Within r2SCAN, a neutral Fe antisite on the Co site in TiFeCoGa (F-43m, no. 216) (32-atom cell) is found to have an electronic density of states near the Fermi level (within about 0.4 eV) of 0.388 states/eV per atom.
Within r2SCAN+rVV10, Sc4ZrTaCo6 (I4/mmm, no. 139) is found to have a formation enthalpy of -0.33 eV atom⁻¹.
A freestanding sheet of Hf5S7Se3 was studied in r2SCAN, where its unit cell dimension a equals 3.692 Å, its b-axis lattice constant equals 16.05 Å and its vertical height h between the lowest and highest atoms equals 3.265 Å.
Within r2SCAN+D3(BJ), Ta2BSe2 (R-3m) is found to have a volume per atom of 17.7 A^3/atom.
Within TM, In2SiSTe2 (Fmm2, no. 42) is found to have an electronic density of states near the Fermi level (within about 0.4 eV) of 0.419 states/eV per atom.
double perovskite Ca2NiWO6(010) surface (8.3 Å film) was studied in HSE06, where its valence band maximum below the vacuum level equals 6.40 eV.
Within optB88-vdW, matlockite-type yttrium oxychloride(100) surface (7.7 Å film) is found to have a valence band maximum below the vacuum level of 6.79 eV.
The (110) surface of MnPdGa2 (P4/mmm) (3.9 Å film) was studied in LDA, where its calculated Eg equals 0.00 eV.
Within r2SCAN, MgFeIr2 (Fm-3m) (remark: without LO-TO splitting) is found to have a highest-frequency Γ mode without LO–TO splitting of 355 cm-1.
Zr2W2C3 (R-3m, no. 166) was studied in r2SCAN, where its calculated Eg equals 0.00 eV.
Co substituting for Zn in spinel zinc gallate (1 in 4) was studied in r2SCAN+rVV10, where its M_tot per cell equals 3 μB and its maximum local spin moment equals 2.537 μB.
Within PBEsol, a neutral Sr antisite on the Ca site in SrCaSi (P31m, no. 157) (27-atom cell) is found to have a mean radial shift ⟨Δr⟩ of the defect's first neighbours (negative if inward) of 0.036 Å and a largest host-atom relaxation distance of 0.071 Å.
Within WC, Cd substituting for Au (9-fold site) in SrAu4Zn6 (P-6m2) (25% Cd) is found to have an electronic density of states near the Fermi level (within about 0.4 eV) of 0.360 states/eV per atom.
Mg2Sc2MnS6(110) surface (C2/m, no. 12) (15.7 Å film) was studied in optPBE-vdW, where its E_vac − E_CBM equals 4.38 eV.
Within HSE12s, YHfIr2 (Immm) is found to have a volume per atom of 18.4 A^3/atom.
Within r2SCAN, SrSbS2I(010) surface (P21/m, no. 11) (13.1 Å film) is found to have an E_vac − E_CBM of 3.07 eV.